TiN(100) with one Ti at 2.2 Å depth replaced by Pd by r2SCAN+rVV10 on rescaled rev-vdW-DF2 geometries (remark: the same calculation in rev-vdW-DF2 missed its lab check on pure metals; run without spin, though it may be magnetic) -> formation energy of substitutional Pd on the Ti site (referenced to the elemental solids) 5.56 eV, E_segr from a like site at 4.2 Å depth to this site (negative if exothermic) -0.71 eV
substitutional W on the Ti site 4.2 Å below the Si-terminated C49-TiSi2(021) surface, axes labelled so that a < c < b by rev-vdW-DF2 (remark: this method missed its lab check on pure metals; the real surface would probably be partly covered by its own adatoms) -> formation energy of substitutional W on the Ti site (referenced to the elemental solids) 1.44 eV, E_segr from a like site at 4.5 Å depth to this site (negative if exothermic) -0.11 eV
Nb_Mo in Mo(100) (site depth 1.4 Å) by RPBE on rescaled rev-vdW-DF2 geometries (remark: the same calculation in rev-vdW-DF2 missed its lab check on pure metals) -> formation energy of substitutional Nb on the Mo site (referenced to the elemental solids) -0.21 eV, E_segr from a like site at 4.6 Å depth to this site (negative if exothermic) -0.01 eV
H in place of one Si atom 5.0 Å below the Si/Ti-terminated TiSi(210) surface, axes b < c < a, H sits at the side of the vacancy, whose formation is included by r2SCAN+rVV10 on rescaled rev-vdW-DF2 geometries (remark: the same calculation in rev-vdW-DF2 missed its lab check on pure metals) -> E_f(H_Si) with μ_H = ½ E(H2, g) and μ_Si from bulk Si 1.94 eV